Ti4Co3IrSb4 in P-43m | TASK | calculated smallest valence-to-conduction band gap at the same k-point 1.000 eV
PbTa5C3Ge3 in P3m1 | PET-MAD-S 1.6 (machine-learned potential) | lowest q = 0 optical phonon frequency ν_opt (minus sign if imaginary) -53.04 1/cm